Simulation summary

NbHf$_{2}$Co$_{2}$N$_{5}$ (P2$_{1}$/m) was studied in r²SCAN, where its maximum on-site magnetic moment equals 1.96 μB, its μ_0M_s equals 0.00 T and its energy advantage of parallel spin alignment over the best alternative arrangement equals -38 meV per magnetic atom. Within r²SCAN, Cu$_{7}$O$_{3}$ (C2/m) is found to have a formation energy of -0.42 eV atom⁻¹. Within r²SCAN, Th$_{2}$Ag$_{2}$N$_{2}$TeSe (R3m) is found to have a shear modulus G of 43 GPa and an elastic modulus (E) of 111 GPa. ThAgNTe (P4/nmm) was studied in r²SCAN, where its net magnetic moment μ equals 0.00 μ_B/atom. A (10$\bar{1}$0) slab of AlGa$_{4}$Cu$_{3}$V$_{12}$N$_{4}$ (R3) was studied in r²SCAN, where its surface formation energy equals 2.56 J m-2. V$_{4}$Ga$_{2}$S$_{7}$ (C2/m) was studied in r²SCAN, where its formation energy equals -1.12 eV atom⁻¹. TiMoRe2 (Fm-3m) was studied in r²SCAN, where its shear modulus G equals 147 GPa and its elastic modulus (E) equals 377 GPa. Pt$_{4}$Zr$_{3}$Th (Pmc2$_{1}$) was studied in r²SCAN, where its shear modulus G equals 48 GPa and its elastic modulus (E) equals 130 GPa. SnInSiN$_{3}$ (Pmn2$_{1}$) was studied in r2SCAN+rVV10, where its theoretical minimum direct energy gap equals 1.49 eV. Within r²SCAN, Ba2ReO3N (Cmcm) (remark: the magnetic order is undecided) is found to have a net magnetic moment μ of 0.07 μ_B/atom. Within r²SCAN, In$_{3}$Sc$_{3}$N$_{2}$O$_{2}$F$_{20}$ (P$\bar{1}$) is found to have a net magnetic moment μ of 0.00 μ_B/atom. InYN$_{2}$ (Pna2$_{1}$) was studied in r²SCAN, where its cell volume per atom equals 16.7 Å3/atom.